DFT results

crystal & space group & system & theory & result \\
\hline
scheelite-type RbReO₄(001) surface & - & 13.0 Å thick film & BEEF-vdW & computed band-gap energy 4.43 eV \\
La3TiSb5 & P63/mcm & Hf substituting for Ti, 1 in 4 & GGA-PBEsol & substitution energy E_sub -0.19 eV \\